PET-MAD-S 1.6 (machine-learned potential) predicts that CdSnAs2 in Cm has a formation enthalpy of -0.14 eV/atom. As measured, CdSnAs2 (I-42d) has a formation enthalpy of -60.7 kJ/mol, or -0.157 eV/atom.

r²SCAN gives tetragonal ordered Cu₄Sn₀.₅Ge₀.₅ in P422 a density of states N(E) averaged over approximately EF ± 0.2 eV of 0.236 states/eV per atom.

SevenNet-l3i5 (machine-learned potential) predicts that tetragonal barium scandium sulfide (Ba₂ScS₄) in I4/mmm has a minimum optical phonon frequency ω_min at the Γ point (imaginary modes negative) of 54.19 cm^-1.

r²SCAN+D3(BJ) predicts that monoclinic RePtS₂Se₂ in Cm has a density of 8.469 g/cm^3, an average nearest-neighbor distance ⟨dNN⟩ of 2.383 angstrom, a cell parameter a of 12.46 angstrom, a lattice parameter b of 3.541 angstrom, a cell length c of 5.942 angstrom and a β angle of the conventional unit cell of 115.5 °.

BEEF-vdW gives monoclinic Ti₃Ta₇ intermetallic in C2/m a density of states N(E) averaged over approximately EF ± 0.2 eV of 1.772 states/eV per atom.

rev-vdW-DF2 gives tetragonal Nb₂Al intermetallic in I4/mmm a density of states N(E) averaged over approximately EF ± 0.2 eV of 1.057 states/eV per atom and a Fermi velocity averaged over the Fermi surface of 2.865 10⁵ m/s.

LDA predicts that orthorhombic CoNi intermetallic in Pmma (under 10 GPa pressure) has a volume per atom of 9.7 Å³ per atom.

r²SCAN gives orthorhombic Li₂CaAsP in Fmm2 (I4mm configuration) a volume per atom of 18.0 Å³ per atom.